{"formula": "h-indium manganite", "sg": "#185", "xc": "r2SCAN+U", "average atomic basin volume of manganese from Bader analysis [Å^3]": 8.9, "average atomic basin volume of indium from Bader analysis [Å^3]": 11.4, "average atomic basin volume of oxygen from Bader analysis [Å^3]": 12.5}
{"formula": "strontium yttrium sulfide SrYS₂", "sg": "#166", "xc": "DFT-r2SCAN", "average atomic basin volume of strontium from Bader analysis [Å^3]": 18.4, "average atomic basin volume of yttrium from Bader analysis [Å^3]": 15.6, "average atomic basin volume of sulfur from Bader analysis [Å^3]": 30.5}
{"formula": "Sc₆ZnIn intermetallic", "sg": "#123", "xc": "DFT-r2SCAN", "average atomic basin volume of scandium from Bader analysis [Å^3]": 16.2, "average atomic basin volume of zinc from Bader analysis [Å^3]": 34.2, "average atomic basin volume of indium from Bader analysis [Å^3]": 39.9}
{"formula": "LiTi3Se6", "sg": "P-3m1", "xc": "r2SCAN+rVV10", "average atomic basin volume of lithium from Bader analysis [Å^3]": 3.5, "average atomic basin volume of titanium from Bader analysis [Å^3]": 9.7, "average atomic basin volume of selenium from Bader analysis [Å^3]": 28.8}
{"formula": "barium tantalum molybdenum oxide Ba₃Ta₂MoO₉", "sg": "#164", "xc": "r2SCAN+U", "average atomic basin volume of barium from Bader analysis [Å^3]": 21.4, "average atomic basin volume of tantalum from Bader analysis [Å^3]": 9.4, "average atomic basin volume of molybdenum from Bader analysis [Å^3]": 12.0, "average atomic basin volume of oxygen from Bader analysis [Å^3]": 12.6}
{"formula": "Rb₂KSbF₆", "sg": "#146", "xc": "DFT-r2SCAN", "average atomic basin volume of rubidium from Bader analysis [Å^3]": 27.2, "average atomic basin volume of potassium from Bader analysis [Å^3]": 20.2, "average atomic basin volume of antimony from Bader analysis [Å^3]": 17.6, "average atomic basin volume of fluorine from Bader analysis [Å^3]": 17.3}
{"formula": "Ti5ZnAl2", "sg": "I4/mmm", "xc": "DFT-r2SCAN", "average atomic basin volume of titanium from Bader analysis [Å^3]": 13.8, "average atomic basin volume of zinc from Bader analysis [Å^3]": 21.1, "average atomic basin volume of aluminum from Bader analysis [Å^3]": 19.3}
{"formula": "Hf₂ZrRu intermetallic", "sg": "#123", "xc": "DFT-r2SCAN", "average atomic basin volume of hafnium from Bader analysis [Å^3]": 17.6, "average atomic basin volume of zirconium from Bader analysis [Å^3]": 20.5, "average atomic basin volume of ruthenium from Bader analysis [Å^3]": 22.6}